## isolated slab with 3 metal-atom layers built from bulk non-polar Pbcn Hf₀.₅Zr₀.₅O₂ in the (101) orientation, indices based on a 4.9 × 5.7 × 5.2 Å unit cell, layered Hf/Zr ordering, bare surfaces
one-shot HSE06 on r2SCAN+rVV10 orbitals and geometries results
remark: not checked against measurements; the film left that phase as it relaxed, and what it became depends on the search; the k-mesh can miss a band edge
ionization potential (IP) at the face with the higher vacuum level: 7.76 eV
ionization potential (IP) at the face with the lower vacuum level: 7.73 eV
electron affinity of the surface with the higher vacuum level: 2.23 eV
electron affinity (EA) on the lower-vacuum-level side: 2.20 eV
computed electronic band gap (counting any surface states): 5.53 eV